Calculated properties

Crystal	System	Functional	Calculated maximum gap around the Fermi energy [eV]	Calculated HOMO-LUMO energy gap ΔE_HL [eV]
pyrochlore In2Si2O7	substitutional Ga on the In site (Ga_In), substitution level 1/8	PBEsol+D3(BJ)	1.724	1.724